Within PET-OMAD-S (machine-learned potential), a neutral H interstitial in Ca8PdAu5 [I-4] (28-atom cell, from the pure elements) is found to have a formation energy of -0.4 eV. the KInO₂(112̄0) surface [P6₃/mmc, no. 194] (5.0 Å slab) was studied in r2SCAN, where its electron affinity equals 2.3 eV. HfV₃ [Fm3̄m, no. 225] was studied in PET-OMat-S (machine-learned potential), where its volume equals 16 Å³/atom. IrGaGe₂ [Cmcm, no. 63] was studied in HSEsol, where its calculated band gap equals 0.0 eV. CsGaBr4 [Pnma] was studied in r2SCAN, where its volume equals 39 Å³/atom. Within vdW-DF-cx, a cadmium-for-silver substitution (site 1 of 3) in CsAg₃F₆ [P1, no. 1] (1 of 9 replaced) (remark: doubtful: it includes the strain energy of another functional's geometry) is found to have a substitution energy of -2.7 eV. Within PBEsol, the Ta₂WN₃(112̄0) surface [P6̄m2, no. 187] (5.8 Å slab) is found to have a density of states within about 0.2 eV of the Fermi level of 0.543 states/eV per atom. the ZnPbF₆(101̄0) surface [R3̄, no. 148] (4.6 Å slab) was studied in LDA, where its ionization potential equals 8.7 eV. Within HSE06, a sheet of In2ZrI6 [R-3] (4 layers) is found to have an ionization potential of 5.9 eV. Within PBEsol, La₂Ni₂Au [Cmmm, no. 65] is found to have a bulk modulus of 86 GPa. Within r2SCAN, Mg2Cd8S6Te3Se [Pm] is found to have a hole mass (harmonic mean over directions) of 0.416 m_e and an energy of mixing from MgCd4S3Se2 and MgCd4S3Te2 in the R3m structure of 5.688 meV/atom. Within PBEsol, the SrScIn(100) surface [P4/nmm, no. 129] (9.8 Å slab) is found to have a surface energy of 0.9 J/m2. Within LDA, a cadmium-for-indium substitution (next to 1 P and 3 Sb) in In₂Al₃P₃Sb₂ [R3m, no. 160] (1 of 8 replaced) (remark: doubtful: the moment doesn't fit the electron count, so bands are partly filled on this k-mesh) is found to have a calculated gap between filled and empty levels of 0.000 eV. Within MS-B86bl, the (110) surface of BaAu2Si [I41/amd] (5.6 Å film) (remark: doubtful: it includes the strain energy of another functional's geometry) is found to have a surface energy of 0.6 J/m2. Within LDA, neutral antisite lead on the strontium sublattice in Sr₄PbSe₅ [I4/m, no. 87] (pure-element reservoirs, 30-atom supercell) (remark: doubtful: it includes the strain energy of another functional's geometry) is found to have a formation energy of 3.3 eV. Neutral antisite yttrium on the gold sublattice in Ba₂YAuO₆ [Fm3̄m, no. 225] (pure-element reservoirs, 40-atom supercell) was studied in mBEEF (remark: doubtful: it includes the strain energy of another functional's geometry), where its formation energy equals -5.3 eV. FeRh₂Pt [P4/mmm, no. 123] was studied in r2SCAN, where its lattice constant a equals 3.827 Å and its lattice constant c equals 3.785 Å. Within SevenNet-0 (machine-learned potential), neutral antisite thallium on the bismuth sublattice (site 2 of 3) in Cs₄TlBi₃ [Pmm2, no. 25] (pure-element reservoirs, 32-atom supercell) is found to have a formation energy of 0.6 eV. Ga3AlN3As [Cm] was studied in PBEsol, where its density of states within about 0.4 eV of the Fermi level equals 0.068 states/eV per atom. Sr₂ScBiO₆ [R3̄, no. 148] was studied in HSEsol, where its calculated band gap equals 3.9 eV. Within optB88-vdW, tungsten digermanide [P6₂22, no. 180] is found to have a volume of 16 Å³/atom. Within HSE06, CsAlSe₂ [C2/c, no. 15] is found to have a shortest distance between two atoms of 2.391 Å. Within r2SCAN, In₃Al₂GaSb₆ [P31m, no. 157] is found to have a density of 5.155 g/cm³, a mean distance to the nearest neighbour of 2.713 Å, a lattice constant a of 7.759 Å, a lattice constant c of 7.405 Å, a mean distance from Ga to its 4 nearest neighbours of 2.699 Å and a mean distance from Al to its 4 nearest neighbours of 2.713 Å. A tin-for-aluminum substitution in CoAl₂ [P4/mmm, no. 123] (1 of 16 replaced) was studied in mBEEF, where its density of states within about 0.4 eV of the Fermi level equals 0.443 states/eV per atom. Si3GeS8 [P1] was studied in r2SCAN+D3(BJ), where its mean distance from Ge to its 4 nearest neighbours equals 2.222 Å. A neutral scandium vacancy defect in Mg₂ScTaO₆ [R3, no. 146] (pure-element reservoirs, 40-atom supercell) was studied in r2SCAN+D3(BJ), where its formation energy equals 14.1 eV. HfPd₆Zn₅ [Cmmm, no. 65] was studied in rev-vdW-DF2, where its density of states within about 0.4 eV of the Fermi level equals 0.334 states/eV per atom. Within r2SCAN, the (100) surface of TaB [Cmcm] (4.9 Å film) is found to have a mean distance to the nearest neighbour of 2.073 Å, a distance between the film's outermost nuclei of 3.130 Å and a shortest distance between two atoms of 1.791 Å. As measured, Ni (Fm-3m) has a mean surface energy of 1.73 J/m². Within PET-OMat-S (machine-learned potential), the nickel(001) surface [Fm3̄m, no. 225] (12.1 Å slab) is found to have a surface energy of 2.4 J/m2. Within PET-OMat-S (machine-learned potential), As substituting for Se (next to 4 Cd) in Cd3Hg3S4Se2 [P3m1] (1 in 6) is found to have a substitution energy of 1.9 eV. the Ag₂Cu(110) surface [P4/nmm, no. 129] (8.0 Å slab) was studied in r2SCAN, where its density of states within about 0.2 eV of the Fermi level equals 0.284 states/eV per atom. Experimentally, In0.5Ga0.5As (alloy) has a band gap of 0.8 eV (polycrystal, 100 K, direct, n = 5e16 to 2.5e18 cm-3, photoconductivity). the ordered In₀.₅Ga₀.₅As(112̄0) surface [R3̄m, no. 166] (5.8 Å slab) was studied in PBEsol, where its calculated band gap equals 0.0 eV.